formula; space group; theory; remark; magnetization M [μB/atom]; experiment
rutile CrO2; -; vdW-DF2; -; 0.67; saturation moment per atom 0.677 μB
Fe2VSn; Fm-3m; HSE06; in its own antiferromagnetic order; 0.00; -
BaFe2Se3; Pnma; LDA; in its own antiferromagnetic order; 0.00; -
CeCoIn5; P4/mmm; revPBE; -; 0.12; -
NiPS3; C2/m; HSE06; in its own antiferromagnetic order; 0.00; -
IrSi3; P63mc; r2SCAN+D3; -; 0.00; -
Sc5Ga3; P63/mcm; revTPSS; -; 0.00; -
calcite-type FeBO3; R-3c; r2SCAN0; in its own antiferromagnetic order; 0.00; -